Calculated properties

| Formula | Space group | Functional | r2SCAN VBM valley splitting [meV] |
|---|---|---|---|
| Cd1 Cs1 S1 Sb1 Te2 | Cmc21 | r2SCAN with spin-orbit coupling | 34 |
| Cu2 O4 W1 | Fmm2 | r2SCAN with spin-orbit coupling | 0.000 |
| Au3 Bi1 S3 | R3c | r2SCAN with spin-orbit coupling | 0.000 |
| O8 V2 W1 | C2 | r2SCAN with spin-orbit coupling | 0.000 |
| La2 Mg3 Sb4 | P-3m1 | r2SCAN with spin-orbit coupling | 0.000 |
| HfAuAl | F-43m | r2SCAN with spin-orbit coupling | 92 |
| Na2 Pt1 Se2 | Cmc21 | r2SCAN with spin-orbit coupling | 0.000 |
| Nb1 Pd2 Sn2 Y1 | I-42d | r2SCAN with spin-orbit coupling | 0.000 |
| Bi1 Lu1 O6 W1 | Pc | r2SCAN with spin-orbit coupling | 0.000 |
| La1 Rb2 Sb1 Se4 | Cm | r2SCAN with spin-orbit coupling | 15 |
| K1 Na2 Sb1 | Fm-3m | r2SCAN with spin-orbit coupling | 0.000 |
| YAP (YAlO3) | - | r2SCAN with spin-orbit coupling | 0.000 |
| half-Heusler TiNiSn | - | r2SCAN with spin-orbit coupling | 0.000 |
| CsInI2 | Amm2 | r2SCAN with spin-orbit coupling | 138 |